Task: estimate the DD-PBE0 on HSE06 geometries result for a C-on-Al substitution in 2H-AlN (charge +2, spin 1/2, about Cs symmetry, nucleus: N with 3 Al at 1.88 to 1.90 Å, with the most spin).
Answer: ¹⁴N isotropic hyperfine coupling constant 23.9 MHz, nitrogen-14 anisotropic hyperfine parameter (A∥ − a)/2 37.5 MHz, ¹⁴N NQCC 5.83 MHz and ∫(ρ↑ − ρ↓) dV over the atom's Voronoi cell 0.829 electrons

Q: What does PBEsol on HSE06 geometries give for P on N's site in beta-Si3N4 (P63/m) (charge +1, spin 1/2, on the N site with 3 Si at a mean 1.73 Å, about C3h symmetry, nucleus: N with 3 Si at 1.76 Å, 2.78 Å from the atom with the most spin, mean of 2 alike) (remark: this charge is never the stable one)?
A: The ¹⁴N isotropic hyperfine coupling constant is 14.4 MHz, the nitrogen-14 anisotropic hyperfine parameter (A∥ − a)/2 is 6.28 MHz, the ¹⁴N NQCC is -1.47 MHz and the ∫(ρ↑ − ρ↓) dV over the atom's Voronoi cell is 0.124 electrons.

Task: estimate the r2SCAN on HSE06 geometries result for interstitial Co in wurtzite GaN (P63mc) (charge +1, spin 1, about C3v symmetry, nucleus: N with 4 Ga at 1.94 to 2.06 Å and 1 Co at 2.13 Å, 2.13 Å from the atom with the most spin, mean of 3 alike) (remark: in a test radical the isotropic part was over 25% off the all-electron value).
Answer: ¹⁴N isotropic hyperfine coupling constant 6.74 MHz and nitrogen-14 anisotropic hyperfine parameter (A∥ − a)/2 0.96 MHz